DFT results

compound	case	theory	remark	specific resistance added to the clean boundary's [fΩ m²]	specific resistance [fΩ m²]	mean electron reflection probability [%]	Landauer conductance per area [×10¹⁵ S/m²]
Si at the Σ5 (001) twist grain boundary in bcc W	substituting for W, 1.0 solute atoms per nm²	PBEsol + Landauer transport	the same calculation in r2SCAN missed its lab check on pure metals' clean boundaries; may not be converged	-0.21	1.68	61.8	0.3679
fcc Cu Σ27 (115)[11̄0] STGB with W	replacing Cu, 3.01 solute atoms per nm²	PBEsol + Landauer transport	the same calculation in r2SCAN missed its lab check on pure metals' clean boundaries; may depend on the cell's size; may not be converged	0.413	0.534	37.7	0.7056
manganese substituting for Sc at the Σ11 (113)[11̄0] symmetric tilt grain boundary in L1₂ Al₃Sc	solute coverage 1.81 atoms/nm²	LDA + Landauer transport	the same calculation in r2SCAN missed its lab check on pure metals' clean boundaries; what a magnetic solute adds depends strongly on the functional; may not be converged	-0.020	1.70	49.3	0.2906
C solute at the fcc Ir Σ3 (111)[11̄0] STGB (coherent twin)	interstitial segregant, 3.12 atoms/nm² of boundary	LAK + Landauer transport	the same calculation in r2SCAN missed its lab check on pure metals' clean boundaries; the solute hardly binds there; the solute's site lies off the boundary plane; may not be converged	0.0977	0.197	26.8	1.361
W_Co substitutional defect at the Σ5 (310)/[001] symmetric tilt GB in fluorite CoSi₂	solute coverage 1.12 atoms/nm²	LAK + Landauer transport	the same calculation in r2SCAN missed its lab check on pure metals' clean boundaries; a lower structure may exist; a lower, rearranged form isn't counted; may not be converged	0.42	2.89	69.5	0.2400
Sc solute at the bcc Mo Σ7 (321)[1̄11] STGB	replacing Mo, 5.38 solute atoms per nm²	PBEsol + Landauer transport	the same calculation in r2SCAN missed its lab check on pure metals' clean boundaries; the solute changed the boundary's structure; may not be converged	0.157	0.895	52.4	0.5856
F at the Σ11 (113)[11̄0] symmetric tilt grain boundary in fcc Al	replacing Al, 1.08 solute atoms per nm²	PBEsol + Landauer transport	the same calculation in r2SCAN missed its lab check on pure metals' clean boundaries; may not be converged	0.062	0.352	34.8	0.9888
W-decorated Σ9 [11̄0] (221) symmetrical tilt GB in CsCl-type NiAl (W on Ni sites)	solute coverage 1.35 atoms/nm²	PBEsol + Landauer transport	the same calculation in r2SCAN missed its lab check on pure metals' clean boundaries; a lower structure may exist; may not be converged	0.13	1.19	55.9	0.4697
Co at the Σ = 9 (114)[11̄0] symmetric tilt grain boundary in fcc Rh	replacing Rh, 0.82 solute atoms per nm²	LDA + Landauer transport	the same calculation in r2SCAN missed its lab check on pure metals' clean boundaries; what a magnetic solute adds depends strongly on the functional; may not be converged	0.010	0.428	50.2	1.174
Zn substituting for Ru at the Σ3 (111)[1-10] symmetric tilt grain boundary in CsCl-type RuAl	1.62 solute atoms per nm²	LAK + Landauer transport	the same calculation in r2SCAN missed its lab check on pure metals' clean boundaries; may not be converged	0.58	2.11	74.5	0.3536
Co substituting for Ti at the (101) twin boundary in C54 TiSi2	1.24 solute atoms per nm², with a the shortest axis and c the longest	PBEsol + Landauer transport	the same calculation in r2SCAN missed its lab check on pure metals' clean boundaries; may not be converged	0.662	1.63	51.2	0.3137
Mg at the symmetric (101̄3)[12̄10] tilt GB in Ru (hcp)	replacing Ru, 4.5 solute atoms per nm²	r2SCAN + Landauer transport	this method missed its lab check on pure metals' clean boundaries; may not be converged	0.346	0.664	53.8	0.8105